{"compound": "amorphous Ge7Te78S15", "method": "r2SCAN+rVV10", "remark": "a learned potential made the glass", "mass density ρ_m [g/cm^3]": 5.250, "Young's modulus [GPa]": 18.4, "average number of nearest neighbors per atom": 2.34, "average bond length d_avg [angstrom]": 2.693, "formation energy per atom [eV/atom]": 0.0559}
{"compound": "amorphous Si79Sr21 oxynitride with 62% N", "method": "r2SCAN with HSE06's shift", "remark": "a learned potential made the glass", "calculated E_g (Tauc) [eV]": 4.73, "n (λ = 633 nm)": 1.856}